DFT results

With DFT (PBEsol), we obtain for GaB2Sb3 (space group Imm2) a density of 6.053 g/cm³, a mean distance to the nearest neighbour of 2.325 Å, a lattice constant a of 3.862 Å, a lattice constant b of 11.67 Å, a lattice constant c of 5.556 Å and a mean distance from the Sb site to its first shell of neighbours of 2.297 Å.